Calculated properties

crystal	space group	method	result	experiment
PdZnF₅	C2/c	r2SCAN shifted to the HSE06 gap	b-axis refractive index at 589 nm 1.73; index of refraction at 32° to the a-axis for a wavelength of 589 nm 1.74; refractive index at 589 nm at 57° to the c axis 2.74	-
VCuS₃	Pnma	r2SCAN shifted to the HSE06 gap	real part of the refractive index for E ∥ a at 589 nm 3.35; b-axis refractive index at 589 nm 3.26; refractive index along the c axis at 589 nm 4.37	-
Na₅KSe₃	Cmcm	r2SCAN+rVV10 shifted to the HSE06 gap	real part of the refractive index for E ∥ a at 589 nm 2.04; b-axis refractive index at 589 nm 2.05; refractive index along the c axis at 589 nm 2.05	-
C₁₅H₁₇N₃O₃	P-1	r2SCAN+rVV10 shifted to the HSE06 gap	index of refraction at 22° to the a-axis for a wavelength of 589 nm 1.66; refractive index at 589 nm at 34° to the c axis 1.72; refractive index at 589 nm in a direction 56° from the b axis 1.90	-
AlPS4	I222	r2SCAN+rVV10 shifted to the HSE06 gap	real part of the refractive index for E ∥ a at 589 nm 2.27; b-axis refractive index at 589 nm 2.08; refractive index along the c axis at 589 nm 2.10	-
VICl	C2/m	r2SCAN+U+rVV10 shifted to the HSE06 gap	index of refraction at 10° to the a-axis for a wavelength of 589 nm 2.02; refractive index at 589 nm at 11° to the c axis 2.06; b-axis refractive index at 589 nm 2.08	-
C₄₄H₃₂	P-1	r2SCAN+rVV10 shifted to the HSE06 gap	refractive index at 589 nm in a direction 17° from the b axis 1.42; index of refraction at 40° to the a-axis for a wavelength of 589 nm 1.61; refractive index at 589 nm at 35° to the c axis 2.36	-
InMgCuTe₃	Cm	r2SCAN+rVV10 shifted to the HSE06 gap	b-axis refractive index at 589 nm 2.94; index of refraction at 5° to the a-axis for a wavelength of 589 nm 3.35; refractive index at 589 nm approximately along c* 3.42	-
CaSO3	P21/m	r2SCAN shifted to the HSE06 gap	refractive index at 589 nm at 19° to the c axis 1.73; b-axis refractive index at 589 nm 1.83; index of refraction at 35° to the a-axis for a wavelength of 589 nm 1.85	-
MnBaCl₅	Cc	r2SCAN+U+rVV10 shifted to the HSE06 gap	refractive index at 589 nm at 8° to the c axis 1.87; refractive index at 589 nm nearly parallel to a* 2.23; b-axis refractive index at 589 nm 2.24	-
Ca3UN4	P2/c	r2SCAN shifted to the HSE06 gap	index of refraction at 5° to the a-axis for a wavelength of 589 nm 2.50; b-axis refractive index at 589 nm 2.62; refractive index at 589 nm approximately along c* 2.66	-
Ca3Cd3CoO8	R-3m	r2SCAN+U shifted to the HSE06 gap	n⊥c (λ = 589 nm) 2.22; refractive index along the c axis at 589 nm 2.13	-
GaLiOS	Pmc2₁	r2SCAN shifted to the HSE06 gap	real part of the refractive index for E ∥ a at 589 nm 2.11; b-axis refractive index at 589 nm 1.99; refractive index along the c axis at 589 nm 1.96	-
CuPtCsH₆	P312	r2SCAN shifted to the HSE06 gap	n⊥c (λ = 589 nm) 2.46; refractive index along the c axis at 589 nm 1.94	-
Ta₂BaSe₆	P-31m	r2SCAN+rVV10 shifted to the HSE06 gap	n⊥c (λ = 589 nm) 3.98; refractive index along the c axis at 589 nm 3.65	-
CuBa₂LiP₂	P-6m2	r2SCAN shifted to the HSE06 gap	n⊥c (λ = 589 nm) 4.24; refractive index along the c axis at 589 nm 3.74	-
Ga₂MnAc₃O₉	C2/m	r2SCAN+U shifted to the HSE06 gap	refractive index at 589 nm at 21° to the c axis 2.12; b-axis refractive index at 589 nm 2.18; index of refraction at 22° to the a-axis for a wavelength of 589 nm 2.25	-
HoPm₂Rb₃Te₆	C2/m	r2SCAN+rVV10 shifted to the HSE06 gap	n(589 nm, E ⊥ ab) 2.58; b-axis refractive index at 589 nm 2.89; real part of the refractive index for E ∥ a at 589 nm 2.89	-
MnMg₃O₄	Cmmm	r2SCAN+U shifted to the HSE06 gap	real part of the refractive index for E ∥ a at 589 nm 1.82; b-axis refractive index at 589 nm 1.81; refractive index along the c axis at 589 nm 1.81	-
RuK₂Cl₂F₄	C2/m	r2SCAN shifted to the HSE06 gap	refractive index at 589 nm at 9° to the c axis 1.57; refractive index at 589 nm nearly parallel to a* 1.57; b-axis refractive index at 589 nm 1.78	-
LaGaZrO5	C2/c	r2SCAN shifted to the HSE06 gap	refractive index at 589 nm at 27° to the c axis 1.94; index of refraction at 50° to the a-axis for a wavelength of 589 nm 1.98; b-axis refractive index at 589 nm 2.00	-
(VO)₃(AsO₄)₂·2H₂O	P-1	r2SCAN+U shifted to the HSE06 gap	index of refraction at 50° to the a-axis for a wavelength of 589 nm 1.88; refractive index at 589 nm at 39° to the c axis 2.02; refractive index at 589 nm in a direction 28° from the b axis 2.16	-
Ag₂WS₄ (silver tungsten sulfide)	P-42m	r2SCAN+rVV10 shifted to the HSE06 gap	n⊥c (λ = 589 nm) 2.73; refractive index along the c axis at 589 nm 2.76	-
Fe2P5O15	Pc	r2SCAN+U shifted to the HSE06 gap	b-axis refractive index at 589 nm 1.67; refractive index at 589 nm at 36° to the c axis 1.70; index of refraction at 19° to the a-axis for a wavelength of 589 nm 1.72	-
celsian (barium aluminosilicate)	-	r2SCAN shifted to the HSE06 gap	index of refraction at 34° to the a-axis for a wavelength of 589 nm 1.58; b-axis refractive index at 589 nm 1.59; refractive index at 589 nm at 23° to the c axis 1.60	refractive index = 1.59 (celsian, at 589 nm, single value for birefringent crystal)
NaTlBe2F6	C2/c	r2SCAN shifted to the HSE06 gap	index of refraction at 6° to the a-axis for a wavelength of 589 nm 1.54; b-axis refractive index at 589 nm 1.54; refractive index at 589 nm approximately along c* 1.55	-
ordered Sr₁.₅Ca₀.₅MnO₄	P4mm	r2SCAN+U shifted to the HSE06 gap	n⊥c (λ = 589 nm) 2.37; refractive index along the c axis at 589 nm 2.33	-
V₄O₇F₅	P1	r2SCAN+U shifted to the HSE06 gap	refractive index at 589 nm in a direction 45° from the b axis 2.19; index of refraction at 27° to the a-axis for a wavelength of 589 nm 2.25; refractive index at 589 nm at 57° to the c axis 2.48	-
USr₂F₈	C2/m	r2SCAN+U shifted to the HSE06 gap	b-axis refractive index at 589 nm 1.58; refractive index at 589 nm nearly parallel to a* 1.58; refractive index at 589 nm at 8° to the c axis 1.60	-
Ba2TeF2	I4/mmm	r2SCAN+rVV10 shifted to the HSE06 gap	n⊥c (λ = 589 nm) 2.20; refractive index along the c axis at 589 nm 2.09	-
MnPaSbO6	P-31c	r2SCAN+U shifted to the HSE06 gap	n⊥c (λ = 589 nm) 2.10; refractive index along the c axis at 589 nm 1.94	-
GaNiAgF₆	P-31c	r2SCAN+U shifted to the HSE06 gap	n⊥c (λ = 589 nm) 1.52; refractive index along the c axis at 589 nm 1.51	-